{"formula": "monoclinic Rb2H2Te", "sg": "C2/c, monoclinic", "xc": "DFT-PBEsol", "remark": "without LO-TO splitting", "highest zone-center phonon [cm⁻¹]": 4052}
{"formula": "Ta2CoAl3", "sg": "P63/mmc", "xc": "DFT-r2SCAN", "remark": "without LO-TO splitting", "highest zone-center phonon [cm⁻¹]": 556}
{"formula": "tetragonal ordered Mg0.2Zn0.8Sc", "sg": "P4/mmm, tetragonal", "xc": "PET-OMat-S (machine-learned potential)", "remark": "without LO-TO splitting", "highest zone-center phonon [cm⁻¹]": 248}
{"formula": "PdPt3Ge2", "sg": "Pmc21", "xc": "DFT-PBEsol", "remark": "without LO-TO splitting", "highest zone-center phonon [cm⁻¹]": 283}
{"formula": "trigonal Hf2TiSiC4", "sg": "P3m1, trigonal", "xc": "DFT-PBEsol", "remark": "without LO-TO splitting", "highest zone-center phonon [cm⁻¹]": 756}
{"formula": "Mn5FeCo4", "sg": "P4/mmm", "xc": "PET-OMat-S (machine-learned potential)", "remark": "without LO-TO splitting", "highest zone-center phonon [cm⁻¹]": 299}
{"formula": "tetragonal calcium palladium platinum germanide CaPdPtGe2", "sg": "P4/nmm, tetragonal", "xc": "PET-MAD-S 1.6 (machine-learned potential)", "remark": "without LO-TO splitting", "highest zone-center phonon [cm⁻¹]": 214}
{"formula": "Mg2RuIn", "sg": "P63/mmc", "xc": "DFT-PBEsol", "remark": "without LO-TO splitting", "highest zone-center phonon [cm⁻¹]": 311}
{"formula": "PdAu2Zn6", "sg": "C2/m", "xc": "PET-MAD-S 1.6 (machine-learned potential)", "remark": "without LO-TO splitting", "highest zone-center phonon [cm⁻¹]": 184}
{"formula": "BaAgF5", "sg": "P-1", "xc": "DFT-PBEsol", "remark": "without LO-TO splitting", "highest zone-center phonon [cm⁻¹]": 592}
{"formula": "tetragonal intermetallic Pt3Cu4", "sg": "I4/mmm, tetragonal", "xc": "PET-OMat-S (machine-learned potential)", "remark": "without LO-TO splitting", "highest zone-center phonon [cm⁻¹]": 234}
{"formula": "orthorhombic vanadium tungsten molybdenum germanide VWMoGe6", "sg": "Fmm2, orthorhombic", "xc": "PET-OMat-S (machine-learned potential)", "remark": "without LO-TO splitting", "highest zone-center phonon [cm⁻¹]": 255}